Sn3Ge [P-4m2] was studied in LDA, where its density of electronic states g(E) within roughly 0.4 eV on either side of the Fermi level equals 0.095 states/eV per atom.
Within r2SCAN, In₄P₂SbAs [P-4m2] (1/1 superlattice) is found to have a ΔHf of -0.31 eV per atom.